Simulation summary

r2SCAN+rVV10 gives GaEt3 adsorbed on bare RuAl(110) (coverage 1.00 per nm², intact) (remark: partly dissociated, with a bond stretched by over 18%; at best metastable, as a reacted form is lower in r2SCAN+rVV10) a largest change in C-C bond length on adsorption of -0.010 Å.